According to PET-OMat-S (machine-learned potential), ordered AlP0.5Sb0.5 (space group R3m, rhombohedral) (at 2 GPa) (remark: without LO-TO splitting) has a highest zone-center phonon frequency of 418 cm⁻¹.
At the GGA-PBE level, ordered CdSe0.5S0.5 (space group Pmn21, orthorhombic) (+1% biaxial strain in the (001) plane) (remark: without LO-TO splitting) shows a highest zone-center phonon frequency of 260 cm⁻¹.